Relaxed structures from a DFT study of interstitial O near the interface of Al2O3 on Al0.25Ga0.75N(0001)

They can include metastable forms and reference structures, such as a clean host or a free molecule. Learned potentials proposed many of the starting structures, and made any amorphous part.

A periodic cell (Al71Ga56H4N75O80, charge +1, net moment 1 μB), relaxed in r2SCAN:
286
Lattice="11.4785 0 0 -0.4415 11.47 0 -0.3357 -0.4538 23.5157" pbc="T T T"
N 8.726 2.384 0.139
N 5.578 3.156 0.144
N 2.518 3.989 0.108
N 10.941 4.784 0.108
N 7.843 5.49 0.055
N 0.79 10.077 0.051
N 0.353 1.672 0.195
N 4.708 6.289 0.189
N 6.922 8.573 0.178
N 3.943 9.317 0.243
N 6.549 0.126 0.273
N 1.729 7.067 0.272
N 10.034 7.834 0.321
N 9.111 10.911 0.324
Al 5.163 1.384 0.648
Ga 7.376 3.716 0.649
Ga 2.18 2.167 0.706
Ga 10.474 2.996 0.743
Ga 4.295 4.478 0.73
Ga 2.552 10.603 0.737
Ga 1.21 5.243 0.798
Ga 9.569 5.993 0.801
Ga 6.537 6.75 0.771
Al 3.478 7.565 0.833
Ga 0.348 8.339 0.84
Al 5.663 9.81 0.843
Ga 10.952 11.328 0.798
Al 8.28 0.706 0.866
Ga 8.664 9.082 0.891
N 5.142 1.28 2.577
N 2.153 2.159 2.694
N 10.506 2.958 2.706
N 7.408 3.72 2.681
N 4.302 4.492 2.718
N 6.52 6.78 2.735
N 3.39 7.544 2.724
N 5.656 9.858 2.733
N 2.53 10.64 2.702
N 10.941 11.364 2.745
N 8.227 0.675 2.754
N 1.236 5.288 2.758
N 9.607 6.003 2.76
N 0.386 8.29 2.784
N 8.721 9.083 2.812
Ga 5.614 3.116 2.901
Al 6.499 0.141 3.316
Al 3.42 0.895 3.305
Ga 0.361 1.689 3.346
Ga 2.547 3.963 3.34
Ga 4.751 6.284 3.35
Ga 3.858 9.35 3.33
Ga 8.726 2.462 3.353
Ga 10.944 4.737 3.374
Ga 7.831 5.498 3.359
Al 1.675 7.033 3.368
Ga 10.065 7.799 3.372
Ga 6.954 8.561 3.396
Ga 0.791 10.097 3.384
Ga 9.157 10.884 3.385
O 5.493 2.638 4.804
N 6.539 0.092 5.229
N 3.347 0.837 5.237
N 0.325 1.721 5.31
N 8.79 2.474 5.322
N 2.55 3.98 5.303
N 10.924 4.703 5.343
N 7.867 5.605 5.317
N 4.785 6.404 5.313
N 1.66 7.032 5.274
N 10.045 7.859 5.326
N 3.829 9.405 5.29
N 0.798 10.111 5.334
N 9.167 10.849 5.343
N 7.009 8.549 5.351
N 5.772 3.697 5.591
Ga 8.28 0.674 5.936
Ga 5.098 1.109 5.936
Ga 9.649 6.069 5.931
Al 6.545 6.819 5.924
Ga 3.403 7.628 5.923
Ga 0.342 8.325 5.941
Al 8.742 9.094 5.932
Ga 5.643 9.799 5.918
Al 2.501 10.594 5.926
Ga 11.384 -0.081 5.961
Ga 2.104 2.188 5.954
Al 10.528 2.949 5.955
Ga 7.642 3.841 6.028
Ga 4.183 4.71 5.988
Ga 1.204 5.258 5.958
N 5.167 1.457 7.816
N 6.54 6.814 7.811
N 8.759 9.104 7.829
N 2.568 10.614 7.825
N -0.054 -0.045 7.92
N 8.289 0.714 7.891
N 2.066 2.236 7.927
N 10.509 2.906 7.867
N 7.49 3.723 7.942
N 4.249 4.539 7.894
N 1.251 5.231 7.933
N 9.632 6.027 7.873
N 3.429 7.639 7.875
N 0.354 8.322 7.89
N 5.586 9.877 7.865
Ga 5.64 3.261 8.42
Ga 6.516 0.192 8.515
Ga 3.389 0.928 8.524
Al 8.775 2.44 8.505
Al 2.559 3.977 8.515
Ga 10.909 4.725 8.523
Ga 7.862 5.562 8.516
Ga 4.766 6.342 8.456
Ga 1.679 7.06 8.522
Ga 10.067 7.807 8.524
Ga 6.973 8.628 8.459
Al 3.856 9.388 8.485
Ga 0.807 10.099 8.548
Ga 9.202 10.887 8.511
Al 0.338 1.69 8.555
N 8.789 2.458 10.378
N 5.61 3.275 10.358
N 2.654 3.983 10.411
N 7.819 5.549 10.448
N 4.774 6.296 10.36
N 6.943 8.705 10.388
N 3.858 9.422 10.376
N 6.46 0.211 10.463
N 3.374 0.897 10.482
N 0.311 1.685 10.5
N 10.879 4.7 10.491
N 1.697 7.035 10.491
N 10.067 7.766 10.466
N 0.854 10.051 10.507
N 9.219 10.887 10.454
Ga 7.413 3.717 10.922
Ga 1.238 5.208 10.909
Ga 5.13 1.524 11.034
Al 4.391 4.569 10.99
Ga 6.508 6.875 10.988
Ga 3.494 7.61 10.997
Ga 8.753 9.113 11.019
Al 5.597 9.913 11.003
Ga 8.282 0.678 11.088
Ga 2.088 2.233 11.084
Al 10.47 2.932 11.067
Al 2.556 10.605 11.119
Ga -0.057 -0.18 11.197
Ga 9.551 6.018 11.198
Ga 0.344 8.264 11.161
H 8.281 0.646 12.62
O 4.76 4.773 12.745
O 1.174 4.996 12.733
O 6.605 7.35 12.746
O 5.339 9.911 12.739
O 4.739 2.033 12.845
O 7.344 3.363 12.751
O 3.876 7.484 12.794
O 9.073 8.961 12.836
O 10.417 2.978 12.886
O 2.592 10.787 12.908
O 1.873 2.426 12.997
O 9.012 6.111 13.019
O -0.243 10.73 12.996
O 0.24 7.878 13.055
Al 5.7 3.394 13.627
Al 8.164 7.649 13.577
Al 0.52 3.573 13.685
Al 5.326 8.298 13.713
Al 8.767 2.854 13.757
Al 3.999 6.031 13.81
Al 0.847 6.379 13.797
Al 4.167 10.741 13.84
Al 3.325 2.172 13.99
Al 10.58 9.192 13.963
Al 1.146 11.159 14.191
O 8.698 1.281 14.623
O -0.353 5.348 14.603
O 2.415 6.17 14.663
O 5.556 0.406 14.815
O 4.148 3.556 14.83
Al 9.345 5.704 14.803
O 6.969 8.568 14.768
O 5.108 6.774 14.928
O 4.244 9.311 14.873
O 3.11 0.686 14.989
O 9.612 7.602 14.993
O 0.447 0.804 15.067
O 6.694 2.916 15.084
O 9.037 3.953 15.061
O 0.753 9.65 15.123
O 9.481 10.194 15.129
Al 10.173 0.447 15.264
Al 7.054 1.09 15.44
O 0.875 3.357 15.414
O 7.535 5.858 15.52
Al 8.006 9.551 15.858
Al 6.516 7.236 16.019
Al 7.506 4.144 16.176
Al 4.523 0.755 16.35
Al -0.107 4.744 16.34
Al 2.36 6.356 16.429
O 7.272 11.02 16.42
Al 0.554 1.933 16.556
Al 4.349 3.873 16.573
Al 4.033 9.033 16.562
O 2.519 8.104 16.74
O 10.312 1.283 16.788
O 9.753 5.692 16.822
Al 0.993 9.115 16.774
O 0.742 6.15 16.884
Al 9.653 7.475 16.91
O 6.15 1.35 17.041
O 7.993 8.171 16.989
O 3.81 2.273 17.101
O 5.93 4.439 17.206
O 5.314 7.951 17.226
O 3.267 5.114 17.296
O 10.812 8.778 17.301
O 3.953 10.668 17.3
O -0.207 3.412 17.555
O 8.483 3.707 17.668
Al 7.157 0.299 17.94
O 1.525 1.33 17.996
Al 9.605 2.388 17.955
O 1.573 9.811 18.362
Al 9.075 5.252 18.557
O 8.478 1.118 18.663
Al 3.219 2.219 18.76
O 9.723 7.118 18.869
Al 5.065 7.582 18.945
Al 5.886 4.555 19.016
Al 10.269 9.204 18.973
Al 1.511 -0.09 19.099
O 5.897 10.71 19.092
O 2.097 3.589 19.212
Al 2.92 5.219 19.237
O 8.675 10.023 19.206
Al 4.081 10.572 19.212
O -0.639 10.922 19.166
Al 0.268 3.363 19.339
O 4.647 5.917 19.308
O 3.741 8.73 19.264
O 1.684 6.56 19.358
O 3.394 0.534 19.474
O 10.556 2.057 19.482
O 4.784 3.192 19.487
O 10.633 4.84 19.505
Al 1.944 8.365 19.52
Al 9.84 0.387 19.558
O 7.515 5.123 19.568
Al -0.182 6.574 19.693
Al 7.102 9.601 19.716
O 6.498 8.004 19.8
O 0.118 8.431 19.949
O 1.57 -0.35 21.007
O 6.689 1.978 21.234
O 0.537 3.515 21.218
O 3.035 5.033 21.167
O 3.979 10.527 21.182
O 9.284 0.517 21.286
Al 5.205 2.85 21.308
O 2.043 8.583 21.342
O 3.422 2.209 21.435
O 5.778 4.651 21.425
Al 3.172 0.372 21.52
O 8.918 3.754 21.463
Al 7.578 5.036 21.497
O 10.819 6.283 21.46
O 7.224 9.668 21.491
O 8.012 6.828 21.596
O 4.82 7.551 21.588
O 10.009 9.186 21.611
Al 0.464 9.507 21.615
Al 2.231 3.549 21.738
Al 10.58 4.457 21.7
Al 6.622 7.981 21.743
Al 8.322 2.023 21.753
Al 4.462 5.807 21.832
Al 3.666 8.916 21.89
Al 9.621 7.449 22.007
Al 8.739 10.384 22.018
H 0.008 1.197 22.688
H 6.274 -0.371 22.765
H 1.355 6.632 22.766
N 3.131 0.41 23.494

A periodic cell (Al71Ga56H4N75O80, charge +2), relaxed in r2SCAN:
286
Lattice="11.4785 0 0 -0.4415 11.47 0 -0.3357 -0.4538 23.5157" pbc="T T T"
N 3.513 0.868 0.003
N 5.558 3.176 0.048
N 0.41 1.639 0.109
N 2.521 3.996 0.111
N 10.941 4.789 0.081
N 7.832 5.5 0.074
N 0.812 10.072 0.058
N 8.706 2.406 0.154
N 4.71 6.291 0.197
N 6.924 8.594 0.185
N 3.952 9.322 0.244
N 6.546 0.159 0.315
N 1.733 7.069 0.272
N 10.034 7.837 0.33
N 9.118 10.93 0.337
Ga 10.512 2.959 0.51
Ga 7.31 3.738 0.642
Al 5.184 1.45 0.709
Ga 2.227 2.166 0.683
Ga 4.306 4.474 0.748
Ga 2.576 10.611 0.741
Ga 1.211 5.246 0.764
Ga 9.561 5.993 0.775
Ga 6.528 6.773 0.77
Al 3.487 7.572 0.826
Ga 0.354 8.339 0.832
Al 5.663 9.83 0.844
Ga 10.975 11.318 0.769
Al 8.281 0.719 0.866
Ga 8.663 9.095 0.887
N 10.905 2.738 2.486
N 5.213 1.385 2.67
N 2.31 2.153 2.669
N 7.238 3.805 2.673
N 4.257 4.527 2.718
N 1.225 5.307 2.744
N 6.509 6.824 2.736
N 3.396 7.563 2.72
N 5.654 9.887 2.739
N 2.562 10.656 2.716
N 10.978 11.348 2.728
N 8.223 0.696 2.775
N 9.574 6.036 2.752
N 0.386 8.284 2.785
N 8.715 9.133 2.813
Al 6.485 0.15 3.342
Al 3.523 0.894 3.335
Ga 5.513 3.213 3.31
Ga 2.532 3.974 3.347
Ga 3.872 9.352 3.344
Ga 0.682 1.515 3.396
Ga 8.324 2.482 3.375
Ga 7.79 5.536 3.361
Ga 4.743 6.298 3.351
Al 1.706 7.061 3.37
Ga 10.047 7.864 3.376
Ga 6.946 8.594 3.406
Ga 0.835 10.069 3.392
Ga 9.186 10.921 3.396
N 10.143 2.993 3.456
Ga 10.995 5.078 3.515
N 6.512 0.175 5.242
N 3.414 0.884 5.252
N 0.359 1.685 5.289
N 5.615 3.208 5.274
N 2.523 3.971 5.296
N 7.801 5.54 5.314
N 4.787 6.314 5.31
N 1.66 7.028 5.267
N 10.024 7.849 5.327
N 3.835 9.38 5.295
N 0.825 10.113 5.335
N 9.172 10.862 5.345
O 8.655 2.454 5.389
N 10.917 4.766 5.382
N 6.987 8.569 5.357
Al 10.507 2.946 5.78
Ga 5.164 1.421 5.929
Ga 4.29 4.518 5.905
Al 6.512 6.822 5.921
Ga 3.423 7.581 5.93
Al 8.729 9.089 5.942
Ga 5.613 9.851 5.933
Al 2.55 10.622 5.935
Ga -0.075 -0.101 5.985
Ga 8.234 0.567 6
Ga 2.124 2.186 5.981
Ga 7.292 3.815 5.993
Ga 1.247 5.266 6
Ga 9.569 6.066 5.974
Ga 0.345 8.319 5.951
N 10.476 2.893 7.748
N 4.261 4.495 7.836
N 6.527 6.808 7.8
N 8.749 9.101 7.829
N 2.562 10.604 7.829
N -0.062 -0.056 7.922
N 8.274 0.701 7.9
N 5.153 1.443 7.865
N 2.056 2.228 7.931
N 7.423 3.703 7.884
N 1.247 5.223 7.942
N 9.602 6.018 7.885
N 3.424 7.621 7.872
N 0.341 8.312 7.889
N 5.579 9.875 7.87
Ga 4.75 6.302 8.434
Ga 6.482 0.188 8.539
Ga 3.385 0.913 8.537
Al 0.312 1.696 8.526
Al 8.754 2.452 8.454
Ga 5.605 3.229 8.474
Al 2.569 3.967 8.506
Ga 10.891 4.697 8.49
Ga 7.827 5.537 8.506
Ga 1.672 7.056 8.533
Ga 10.055 7.799 8.535
Ga 6.959 8.619 8.462
Al 3.848 9.375 8.49
Ga 9.199 10.876 8.53
Ga 0.807 10.091 8.557
N 8.778 2.469 10.331
N 4.762 6.278 10.343
N 5.598 3.268 10.391
N 2.65 3.979 10.401
N 7.804 5.534 10.434
N 6.934 8.695 10.386
N 3.85 9.413 10.379
N 6.456 0.205 10.483
N 3.36 0.889 10.493
N 0.292 1.687 10.476
N 10.869 4.687 10.46
N 1.687 7.03 10.492
N 10.057 7.76 10.468
N 0.844 10.045 10.51
N 9.209 10.882 10.459
Ga 7.404 3.709 10.932
Ga 1.225 5.198 10.897
Al 4.378 4.563 11.007
Ga 6.494 6.862 10.985
Ga 3.489 7.597 10.996
Ga 8.74 9.106 11.027
Al 5.591 9.903 11.011
Ga 8.279 0.69 11.076
Ga 5.114 1.512 11.057
Ga 2.071 2.229 11.079
Al 10.453 2.929 11.054
Al 2.547 10.597 11.13
Ga -0.064 -0.18 11.199
Ga 9.538 6.005 11.187
Ga 0.334 8.259 11.168
H 8.325 0.71 12.607
O 1.152 4.995 12.721
O 6.6 7.34 12.741
O 5.336 9.901 12.744
O 7.337 3.355 12.756
O 4.75 4.769 12.755
O 3.872 7.471 12.791
O 9.066 8.959 12.839
O 4.725 2.029 12.859
O 10.401 2.978 12.873
O 2.588 10.782 12.919
O 1.858 2.426 12.993
O 9.007 6.102 13.01
O -0.248 10.733 12.996
O 0.232 7.877 13.056
Al 5.689 3.389 13.637
Al 8.159 7.641 13.577
Al 0.502 3.573 13.683
Al 5.321 8.286 13.715
Al 8.76 2.842 13.76
Al 3.988 6.024 13.819
Al 0.836 6.375 13.793
Al 4.165 10.729 13.845
Al 3.306 2.174 13.998
Al 10.575 9.193 13.966
Al 1.139 11.16 14.199
O 8.688 1.274 14.633
O -0.361 5.342 14.603
O 2.401 6.165 14.664
O 5.543 0.399 14.822
O 4.135 3.555 14.841
Al 9.336 5.694 14.8
O 6.964 8.557 14.77
O 5.101 6.767 14.932
O 4.238 9.299 14.875
O 3.092 0.694 15.003
O 9.605 7.591 14.992
O 0.435 0.798 15.078
O 6.684 2.912 15.09
O 9.031 3.943 15.064
O 0.746 9.647 15.124
O 9.474 10.187 15.135
Al 10.162 0.441 15.277
Al 7.042 1.085 15.445
O 0.86 3.351 15.415
O 7.53 5.85 15.523
Al 7.997 9.545 15.86
Al 6.511 7.227 16.021
Al 7.498 4.137 16.182
Al -0.115 4.74 16.34
Al 4.51 0.756 16.356
Al 2.35 6.353 16.433
O 7.266 11.015 16.427
Al 0.548 1.929 16.562
Al 4.342 3.872 16.583
Al 4.03 9.028 16.564
O 2.514 8.101 16.75
O 10.306 1.279 16.802
O 9.747 5.686 16.829
Al 0.992 9.116 16.775
O 0.734 6.143 16.893
Al 9.65 7.47 16.907
O 6.142 1.348 17.045
O 7.991 8.167 16.995
O 3.806 2.274 17.123
O 5.923 4.433 17.22
O 5.312 7.946 17.231
O 3.263 5.118 17.307
O 10.81 8.774 17.305
O 3.948 10.663 17.303
O -0.215 3.417 17.566
O 8.476 3.706 17.678
Al 7.15 0.299 17.943
O 1.51 1.344 18.019
Al 9.596 2.386 17.962
O 1.568 9.813 18.368
Al 9.072 5.251 18.558
O 8.47 1.115 18.676
Al 3.243 2.228 18.793
O 9.726 7.105 18.875
Al 5.068 7.579 18.947
Al 5.881 4.545 19.031
Al 10.277 9.217 18.969
Al 1.518 -0.083 19.107
O 5.897 10.706 19.095
O 2.102 3.593 19.233
Al 2.918 5.225 19.24
O 8.684 10.022 19.23
Al 4.083 10.569 19.209
O -0.634 10.929 19.186
Al 0.279 3.342 19.334
O 4.646 5.918 19.325
O 3.743 8.728 19.276
O 1.678 6.564 19.364
O 3.396 0.527 19.482
O 10.542 2.061 19.495
O 4.781 3.19 19.522
O 10.625 4.826 19.549
Al 1.945 8.367 19.518
Al 9.839 0.389 19.564
O 7.513 5.126 19.576
Al -0.181 6.581 19.692
Al 7.103 9.602 19.72
O 6.498 8.006 19.811
O 0.113 8.439 19.96
O 1.578 -0.345 21.03
O 6.67 1.958 21.235
O 0.531 3.499 21.227
O 3.027 5.043 21.181
O 3.991 10.527 21.191
O 9.28 0.529 21.301
O 2.046 8.579 21.346
O 3.397 2.201 21.437
Al 5.197 2.848 21.376
O 5.783 4.66 21.436
Al 3.191 0.369 21.525
O 8.902 3.753 21.474
Al 7.57 5.046 21.486
O 10.824 6.301 21.467
O 7.224 9.675 21.5
Al 10.573 4.474 21.621
O 8.014 6.833 21.612
O 4.825 7.552 21.603
O 10.016 9.198 21.642
Al 0.473 9.506 21.611
Al 8.297 2.024 21.732
Al 2.227 3.551 21.728
Al 6.621 7.988 21.742
Al 4.462 5.809 21.832
Al 3.671 8.916 21.884
Al 9.623 7.461 22.008
Al 8.736 10.392 22.02
H 0.153 1.092 22.609
H 6.239 -0.318 22.803
H 1.365 6.643 22.765

A periodic cell (Al71Ga56H4N75O80, charge +2), relaxed in r2SCAN:
286
Lattice="11.4785 0 0 -0.4415 11.47 0 -0.3357 -0.4538 23.5157" pbc="T T T"
N 7.854 5.546 0.025
N 8.676 2.444 0.145
N 2.503 3.996 0.108
N 10.934 4.804 0.105
N 0.783 10.101 0.055
N 0.316 1.699 0.206
N 4.715 6.282 0.202
N 6.917 8.603 0.188
N 6.525 0.172 0.324
Ga 7.236 3.777 0.323
N 1.734 7.084 0.272
N 10.036 7.872 0.311
N 3.941 9.33 0.253
N 9.089 10.954 0.341
Al 5.128 1.429 0.68
Ga 2.156 2.177 0.698
Ga 10.442 3.033 0.737
Ga 4.287 4.464 0.733
Ga 2.546 10.613 0.74
Ga 1.209 5.26 0.78
Ga 9.585 6.032 0.774
Ga 6.536 6.773 0.763
Al 3.489 7.571 0.833
Ga 0.357 8.363 0.831
Ga 10.943 11.345 0.796
Al 8.259 0.756 0.876
Ga 8.66 9.108 0.886
Al 5.655 9.837 0.85
N 6.846 3.707 2.329
N 5.086 1.275 2.647
N 2.149 2.154 2.693
N 10.539 2.976 2.73
N 4.266 4.476 2.712
N 1.24 5.307 2.746
N 9.737 6.117 2.738
N 6.55 6.808 2.734
N 3.424 7.535 2.729
N 5.66 9.889 2.745
N 2.532 10.627 2.71
N 8.226 0.713 2.792
N 0.437 8.324 2.778
N 8.73 9.099 2.814
N 10.941 11.372 2.752
N 7.857 3.898 3.052
Al 6.476 0.165 3.344
Al 3.385 0.862 3.332
Ga 5.346 3.021 3.33
Ga 2.498 3.968 3.34
Ga 4.776 6.259 3.346
Ga 3.865 9.345 3.338
Ga 0.396 1.677 3.357
Ga 10.971 4.776 3.385
Ga 8.014 5.798 3.411
Al 1.702 7.044 3.365
Ga 10.141 7.881 3.38
Ga 6.949 8.607 3.403
Ga 0.81 10.111 3.397
Ga 9.172 10.874 3.389
Ga 8.911 2.335 3.476
N 6.532 0.178 5.246
N 5.656 3.177 5.237
N 3.406 0.88 5.253
N 0.313 1.711 5.316
N 2.546 3.96 5.292
N 10.926 4.689 5.346
N 7.852 5.566 5.326
N 4.815 6.296 5.302
N 1.674 7.024 5.267
N 10.056 7.842 5.334
N 3.845 9.376 5.293
N 0.83 10.122 5.345
N 9.181 10.836 5.346
O 8.876 2.424 5.426
N 7.001 8.562 5.355
Ga 5.168 1.398 5.932
Ga 7.36 3.793 5.912
Ga 4.315 4.503 5.892
Al 6.529 6.82 5.927
Ga 3.438 7.567 5.917
Al 8.751 9.068 5.945
Ga 5.625 9.844 5.928
Al 2.555 10.614 5.938
Ga -0.071 -0.096 5.986
Ga 8.262 0.54 6.012
Ga 2.112 2.177 5.962
Al 10.589 2.962 6.016
Ga 1.241 5.253 5.964
Ga 9.658 6.04 5.964
Ga 0.371 8.323 5.954
N 7.458 3.687 7.828
N 4.287 4.481 7.821
N 6.548 6.799 7.799
N 8.767 9.093 7.832
N 2.58 10.597 7.83
N -0.047 -0.058 7.931
N 8.295 0.696 7.908
N 5.17 1.435 7.86
N 2.068 2.218 7.927
N 10.514 2.898 7.881
N 1.266 5.216 7.927
N 9.639 6.008 7.883
N 3.447 7.612 7.863
N 0.363 8.308 7.893
N 5.597 9.868 7.866
Ga 4.77 6.291 8.425
Ga 6.498 0.179 8.538
Ga 3.401 0.909 8.533
Al 8.763 2.443 8.483
Ga 5.637 3.224 8.452
Al 2.587 3.959 8.492
Ga 10.929 4.721 8.542
Ga 7.857 5.523 8.483
Ga 1.695 7.046 8.523
Ga 10.076 7.794 8.534
Ga 6.977 8.612 8.46
Al 3.866 9.366 8.485
Ga 9.219 10.866 8.538
Al 0.349 1.674 8.575
Ga 0.824 10.084 8.559
N 4.779 6.271 10.334
N 8.786 2.462 10.352
N 5.621 3.265 10.374
N 2.668 3.972 10.393
N 7.825 5.526 10.417
N 6.949 8.69 10.383
N 3.866 9.406 10.373
N 6.47 0.199 10.48
N 3.377 0.884 10.489
N 0.314 1.675 10.506
N 10.892 4.691 10.493
N 1.705 7.024 10.486
N 10.073 7.756 10.467
N 0.86 10.04 10.512
N 9.223 10.878 10.466
Ga 7.418 3.711 10.937
Ga 1.255 5.196 10.909
Ga 5.131 1.51 11.049
Al 4.397 4.557 10.996
Ga 6.513 6.854 10.974
Ga 3.507 7.59 10.988
Ga 8.755 9.1 11.025
Al 5.605 9.896 11.007
Ga 8.289 0.679 11.087
Ga 2.095 2.225 11.088
Al 10.469 2.924 11.066
Al 2.564 10.591 11.128
Ga -0.049 -0.19 11.21
Ga 9.553 6.006 11.193
Ga 0.353 8.252 11.166
H 8.323 0.685 12.617
O 4.764 4.766 12.745
O 1.185 4.991 12.731
O 6.61 7.334 12.732
O 5.347 9.896 12.739
O 7.347 3.357 12.757
O 3.883 7.465 12.784
O 9.075 8.953 12.837
O 4.736 2.032 12.85
O 10.413 2.974 12.881
O 2.6 10.781 12.915
O 1.872 2.424 12.995
O 9.011 6.098 13.009
O -0.238 10.724 13.001
O 0.244 7.871 13.053
Al 5.698 3.391 13.633
Al 8.165 7.638 13.574
Al 0.517 3.572 13.686
Al 5.33 8.28 13.708
Al 8.769 2.843 13.763
Al 3.998 6.018 13.814
Al 0.851 6.373 13.796
Al 4.176 10.724 13.838
Al 3.319 2.172 13.996
Al 10.581 9.186 13.968
Al 1.146 11.158 14.201
O 8.692 1.273 14.63
O -0.351 5.338 14.595
O 2.416 6.168 14.665
O 5.546 0.4 14.815
O 4.143 3.558 14.834
Al 9.347 5.694 14.799
O 6.97 8.556 14.761
O 5.111 6.764 14.926
O 4.246 9.295 14.867
O 3.096 0.694 15.001
O 9.616 7.592 14.985
O 0.438 0.799 15.075
O 6.691 2.913 15.086
O 9.038 3.945 15.065
O 0.753 9.645 15.123
O 9.475 10.187 15.131
Al 10.166 0.439 15.274
Al 7.044 1.086 15.44
O 0.875 3.353 15.416
O 7.537 5.853 15.517
Al 7.996 9.548 15.854
Al 6.516 7.229 16.018
Al 7.501 4.141 16.176
Al -0.105 4.742 16.337
Al 4.51 0.756 16.352
Al 2.36 6.357 16.431
O 7.263 11.016 16.423
Al 0.548 1.932 16.558
Al 4.342 3.872 16.578
Al 4.034 9.03 16.556
O 2.521 8.104 16.746
O 10.306 1.278 16.798
O 9.756 5.693 16.817
Al 0.995 9.113 16.775
O 0.742 6.149 16.884
Al 9.655 7.477 16.898
O 6.141 1.351 17.038
O 7.993 8.168 16.985
O 3.803 2.275 17.115
O 5.923 4.439 17.208
O 5.314 7.95 17.227
O 3.266 5.119 17.304
O 10.811 8.779 17.297
O 3.95 10.662 17.296
O -0.219 3.416 17.556
O 8.477 3.712 17.672
Al 7.148 0.304 17.938
O 1.513 1.345 18.009
Al 9.596 2.392 17.954
O 1.567 9.81 18.365
Al 9.08 5.261 18.54
O 8.466 1.122 18.67
Al 3.208 2.224 18.774
O 9.723 7.122 18.864
Al 5.06 7.59 18.944
Al 5.877 4.56 19.015
Al 10.265 9.213 18.961
Al 1.508 -0.085 19.096
O 5.887 10.725 19.099
O 2.087 3.603 19.218
Al 2.913 5.229 19.237
O 8.672 10.029 19.221
Al 4.074 10.575 19.205
O -0.643 10.929 19.157
Al 0.262 3.365 19.335
O 4.642 5.927 19.319
O 3.737 8.736 19.282
O 1.677 6.571 19.367
O 3.386 0.524 19.465
O 10.539 2.068 19.489
O 4.775 3.2 19.502
O 10.628 4.847 19.516
O 7.511 5.153 19.546
Al 1.937 8.374 19.526
Al 9.838 0.391 19.551
Al -0.186 6.585 19.689
Al 7.092 9.621 19.724
O 6.48 8.028 19.814
O 0.104 8.444 19.959
O 1.555 -0.339 21.01
O 6.7 2.031 21.243
O 0.521 3.52 21.222
O 3.033 5.037 21.178
O 3.973 10.541 21.2
O 9.289 0.539 21.293
Al 5.171 2.85 21.322
O 3.364 2.199 21.393
O 5.792 4.676 21.42
Al 7.585 5.09 21.433
O 2.032 8.594 21.353
Al 3.155 0.375 21.518
O 8.912 3.785 21.453
O 10.814 6.304 21.463
O 7.21 9.699 21.503
O 8.015 6.873 21.581
O 4.814 7.561 21.612
O 10.004 9.223 21.629
Al 0.453 9.525 21.611
Al 8.342 2.047 21.714
Al 2.214 3.553 21.728
Al 10.576 4.482 21.675
Al 6.61 8.009 21.744
Al 4.463 5.813 21.831
Al 3.658 8.927 21.891
Al 9.623 7.484 21.993
Al 8.726 10.41 22.026
H -0.026 1.224 22.698
H 6.242 -0.312 22.813
H 1.368 6.655 22.765
N 3.114 0.424 23.512
N 5.143 2.693 23.465
